## ThBa2S6 (No. 137)
r2SCAN+rVV10 results
average Bader volume of Ba: 26.7 Å3
average Bader volume of Th: 19.4 Å3
average Bader volume of S: 28.2 Å3

## CuPdLaSb2 (No. 129)
HSE06 hybrid DFT results
theoretical band-gap energy: 0.00 eV

## L10 HgPd
r2SCAN meta-GGA results
average Bader volume of Pd: 16.6 Å3
average Bader volume of Hg: 18.4 Å3

## Rh4Mg4Ca3 (No. 71)
r2SCAN meta-GGA results
V_zz(Mg): -0.32 ×10²¹ V/m²
EFG asymmetry (Mg): 0.73
magnitude of the Mg quadrupole coupling constant: 1.56 MHz
maximum magnesium nuclear quadrupole resonance (NQR) frequency: 0.430 MHz

## IrRuSrSi2 (No. 119)
r2SCAN meta-GGA results
average interband dielectric loss factor ε″ over the 800–2500 nm band: 14

## RhNb (No. 51)
r2SCAN meta-GGA results
density of electronic states at ε_F: 0.93 per eV per atom

## IrTiSr (No. 129)
r2SCAN meta-GGA results
K_0: 31 GPa

## ferric phosphate (No. 181)
r2SCAN+U shifted to the HSE06 gap results
static refractive index n(0): 1.64
clamped-ion dielectric permittivity ε(∞): 2.70
refractive index n (λ = 589 nm): 1.69
Δn(λ → ∞): 0.014
birefringence (λ = 589 nm): 0.016
Abbe number: 19
measured: FePO4 (heterosite, Pnma): refractive index 1.86 (at 589 nm, least principal value, natural mineral, may contain Mn)